First-principles data

* slab model of the monoclinic Hf₀.₅Zr₀.₅O₂ (101) surface (P21/c, free-standing, 8 cation layers), alternating Hf and Zr planes, 3 H₂O adsorbed per 41 Å² cell on each surface: LDA on r²SCAN+rVV10 geometries (remark: not checked against measurements; sensitive to the arrangement of H) absolute vacuum-level difference between the two surfaces 0.01 eV
* unsupported orthorhombic GeO₂(110) film (α-PbO₂ type, Pbcn, 4 cation layers), Miller indices referred to a 4.3 × 5.3 × 4.8 Å cell, 3 H₂O adsorbed per 33 Å² surface cell on each side: r²SCAN+rVV10 (remark: not checked against measurements; some molecules are loosely bound and turn easily; sensitive to the arrangement of H) absolute vacuum-level difference between the two surfaces 0.01 eV, ionisation potential shift relative to the clean slab (measured from the bulk valence band maximum, averaged over the two faces) -0.43 eV
* free-standing (111) slab of cubic (Fm-3m) HfO₂ with 5 cation layers, 2 substitutional (NH)_O per 44 Å² of each surface: LDA on r²SCAN+rVV10 geometries (remark: not checked against measurements; the film left that phase as it relaxed, and what it became depends on the search; sensitive to the arrangement of H) absolute vacuum-level difference between the two surfaces 0.00 eV
* 6-cation-layer (100) free-standing slab of AlN in the body-centred tetragonal (P42/mnm) phase, Miller indices referred to a 5.3 × 5.3 × 3.1 Å cell, 2×1 surface cell, 3 H₂O adsorbed per 33 Å² cell on each surface: LDA on r²SCAN+rVV10 geometries (remark: not checked against measurements; sensitive to the arrangement of H) absolute vacuum-level difference between the two surfaces 0.00 eV
* slab model of the tetragonal ZrO₂ (110) surface (P42/nmc, free-standing, 6 cation layers), Miller indices referred to a 3.6 × 3.6 × 5.2 Å cell, 1 HCl adsorbed per 26 Å² surface cell on each side: r²SCAN+rVV10 (remark: not checked against measurements; it may have no barrier to the lower form; sensitive to the arrangement of H; only metastable) absolute vacuum-level difference between the two surfaces 0.13 eV